## B2 InRh
DFT-PBEsol results
electronic DOS in a window of about ±0.2 eV centered on the Fermi energy: 0.565 states/eV per atom
mean carrier speed at the Fermi energy: 4.038 10⁵ m/s

## TiAlAs (Fdd2), biaxially strained by +3.6% in the (001) plane, cell otherwise fixed
DFT-PBEsol results
electronic DOS in a window of about ±0.2 eV centered on the Fermi energy: 0.386 states/eV per atom

## ordered Ta₀.₅Nb₀.₅C (Pmm2)
DFT-PBEsol results
electronic DOS in a window of about ±0.2 eV centered on the Fermi energy: 0.805 states/eV per atom
mean carrier speed at the Fermi energy: 3.512 10⁵ m/s
G_VRH: 125.2 GPa
polycrystalline Young's modulus (Hill): 329.6 GPa
Poisson's ratio (Voigt–Reuss–Hill average): 0.316
longitudinal sound velocity v_l (polycrystalline): 6.535 km/s

## Ta2WRu (P4/mmm), +3% uniaxial strain along [110], other dimensions held
DFT-PBEsol results
electronic DOS in a window of about ±0.2 eV centered on the Fermi energy: 0.469 states/eV per atom
strain-induced change in total energy: 17.62 meV atom⁻¹
uniaxial stress (+ tensile, − compressive): 11.40 GPa

## MnPTe₃, atomically thin sheet
DFT-r2SCAN results
electronic DOS in a window of about ±0.2 eV centered on the Fermi energy: 0.116 states/eV per atom
spin polarization P close to the Fermi level: 16.76 %
average two-dimensional elastic modulus E_2D: 44.62 N/m
largest single-site spin moment (m_max): 4.461 Bohr magnetons

## hafnium ditelluride (HfTe₂) (P6₃mc)
DFT (LDA) results
electronic DOS in a window of about ±0.2 eV centered on the Fermi energy: 0.319 states/eV per atom

## hexagonal niobium diboride
RPBE results
electronic DOS in a window of about ±0.2 eV centered on the Fermi energy: 0.352 states/eV per atom
mean carrier speed at the Fermi energy: 7.962 10⁵ m/s

## ReSnS₂Se₂ (P3m1), under 1.5 GPa
WC results
electronic DOS in a window of about ±0.2 eV centered on the Fermi energy: 0.482 states/eV per atom

## 1T-PtSe2 (P-3m1), +2% uniaxial strain along [0001], other dimensions held
rev-vdW-DF2 results
electronic DOS in a window of about ±0.2 eV centered on the Fermi energy: 0.195 states/eV per atom
mean carrier speed at the Fermi energy: 3.778 10⁵ m/s
strain-induced change in total energy: 0.913 meV atom⁻¹
uniaxial stress (+ tensile, − compressive): 0.638 GPa

## B2 TiPt (Pm3̄m), under 9 GPa
PW91+SOC results
electronic DOS in a window of about ±0.2 eV centered on the Fermi energy: 1.400 states/eV per atom
mean carrier speed at the Fermi energy: 3.673 10⁵ m/s

## CsKMoF₆ (F4̄3m), ε_[111] = +2.4%, uniaxial
DFT-r2SCAN results
electronic DOS in a window of about ±0.2 eV centered on the Fermi energy: 0.822 states/eV per atom
spin polarization P close to the Fermi level: 100 %
largest single-site spin moment (m_max): 1.729 Bohr magnetons

## Co₂NiCu (Imm2), +2.4% shear, axes [100] and [010]
DFT-r2SCAN results
electronic DOS in a window of about ±0.2 eV centered on the Fermi energy: 0.838 states/eV per atom
mean carrier speed at the Fermi energy: 3.269 10⁵ m/s
spin polarization P close to the Fermi level: -67.56 %
largest single-site spin moment (m_max): 1.894 Bohr magnetons